Formula & Space group & System & Theory & Result \\
\hline
orthorhombic Cu2MnGeS4 & Fmm2 & - & PBEsol+DMFT & largest paramagnetic-state d-shell local moment at long times 4.383 Bohr magnetons; max. d-shell μ_inst 4.438 Bohr magnetons \\
hexagonal Ca6NiAs2 & P-62m & (10-10) face, 6.8 Å film & PBEsol+DMFT & largest paramagnetic-state d-shell local moment at long times 0.048 Bohr magnetons; max. d-shell μ_inst 0.851 Bohr magnetons; quasiparticle mass enhancement factor m*/mb 1.033 \\
IrCo2 & C2/m & - & PBEsol+DMFT & largest paramagnetic-state d-shell local moment at long times 0.666 Bohr magnetons; max. d-shell μ_inst 1.607 Bohr magnetons; quasiparticle mass enhancement factor m*/mb 1.885 \\
hexagonal VMo2NbSe8 & P-6m2 & Cl_Se (site 4 of 4), 1 in 24 & PBEsol+DMFT & largest paramagnetic-state d-shell local moment at long times 0.635 Bohr magnetons; max. d-shell μ_inst 1.897 Bohr magnetons \\
CoPtNi2 & P4/mmm & - & PBEsol+DMFT & largest paramagnetic-state d-shell local moment at long times 1.474 Bohr magnetons; max. d-shell μ_inst 1.848 Bohr magnetons \\
Fe2CoAl & F-43m & (110) surface, 4.0 Å film & PBEsol+DMFT & largest paramagnetic-state d-shell local moment at long times 2.186 Bohr magnetons; max. d-shell μ_inst 2.548 Bohr magnetons \\
C14 HfFe2 & - & - & PBEsol+DMFT & largest paramagnetic-state d-shell local moment at long times 0.736 Bohr magnetons; max. d-shell μ_inst 1.932 Bohr magnetons \\
cubic Hf4Co7Si6 & Im-3m & - & PBEsol+DMFT & largest paramagnetic-state d-shell local moment at long times 0.130 Bohr magnetons; max. d-shell μ_inst 1.408 Bohr magnetons \\
hexagonal VMoN2 & P-6m2 & Sb_V, 1 in 9 & PBEsol+DMFT & largest paramagnetic-state d-shell local moment at long times 0.206 Bohr magnetons; max. d-shell μ_inst 1.733 Bohr magnetons \\
tetragonal Zr2Si (dizirconium silicide) & I4/mcm & Cr_Zr, 6.25% Cr & PBEsol+DMFT & largest paramagnetic-state d-shell local moment at long times 1.935 Bohr magnetons; max. d-shell μ_inst 2.923 Bohr magnetons \\
CoPdNi4 & Cmmm & - & PBEsol+DMFT & largest paramagnetic-state d-shell local moment at long times 1.584 Bohr magnetons; max. d-shell μ_inst 1.863 Bohr magnetons; quasiparticle mass enhancement factor m*/mb 3.310 \\
orthorhombic VW3Se8 & Pmm2 & neutral Va_W (site 1 of 3), 24-atom cell & PBEsol+DMFT & largest paramagnetic-state d-shell local moment at long times 0.256 Bohr magnetons; max. d-shell μ_inst 1.798 Bohr magnetons \\
triclinic MoV3S8 & P1 & - & PBEsol+DMFT & largest paramagnetic-state d-shell local moment at long times 0.545 Bohr magnetons; max. d-shell μ_inst 1.842 Bohr magnetons \\
cubic VCrMnSi & F-43m & neutral Va_V, 32-atom cell & PBEsol+DMFT & largest paramagnetic-state d-shell local moment at long times 1.268 Bohr magnetons; max. d-shell μ_inst 2.281 Bohr magnetons \\
orthorhombic MgRhSi2 & Cmcm & - & PBEsol+DMFT & largest paramagnetic-state d-shell local moment at long times 0.010 Bohr magnetons; max. d-shell μ_inst 1.094 Bohr magnetons; quasiparticle mass enhancement factor m*/mb 1.020 \\
cubic NaLuRuH6 & F-43m & - & PBEsol+DMFT & largest paramagnetic-state d-shell local moment at long times 0.004 Bohr magnetons; max. d-shell μ_inst 1.280 Bohr magnetons \\
Ti6CO2 & P-31m & N substituting for O, 1 in 6 & PBEsol+DMFT & largest paramagnetic-state d-shell local moment at long times 0.149 Bohr magnetons; max. d-shell μ_inst 1.590 Bohr magnetons \\
rhombohedral Mo3Se3I & R-3 & neutral v_I, 28-atom cell & PBEsol+DMFT & largest paramagnetic-state d-shell local moment at long times 0.272 Bohr magnetons; max. d-shell μ_inst 1.738 Bohr magnetons \\
LaCuO3 & R-3c & Cl substituting for Cu, 1 in 8 & PBEsol+DMFT & largest paramagnetic-state d-shell local moment at long times 0.260 Bohr magnetons; max. d-shell μ_inst 0.957 Bohr magnetons \\
tetragonal LaRhPF & P4/nmm & (100) face, 5.8 Å film & PBEsol+DMFT & largest paramagnetic-state d-shell local moment at long times 0.053 Bohr magnetons; max. d-shell μ_inst 1.194 Bohr magnetons; quasiparticle mass enhancement factor m*/mb 1.026 \\
tetragonal La2Fe2O3S2 & I4/mmm & (100) face, 3.9 Å film & PBEsol+DMFT & largest paramagnetic-state d-shell local moment at long times 3.796 Bohr magnetons; max. d-shell μ_inst 3.827 Bohr magnetons \\
orthorhombic Ba2CuO2ClBr & Fmm2 & - & PBEsol+DMFT & largest paramagnetic-state d-shell local moment at long times 0.833 Bohr magnetons; max. d-shell μ_inst 0.931 Bohr magnetons \\
gamma′-trinickel aluminide & Pm-3m & Zn_Ni, 1 in 24 & PBEsol+DMFT & largest paramagnetic-state d-shell local moment at long times 0.172 Bohr magnetons; max. d-shell μ_inst 1.008 Bohr magnetons \\
monoclinic MnFeS3 & P21/m & (010) face, 11.3 Å film & PBEsol+DMFT & largest paramagnetic-state d-shell local moment at long times 2.540 Bohr magnetons; max. d-shell μ_inst 2.937 Bohr magnetons \\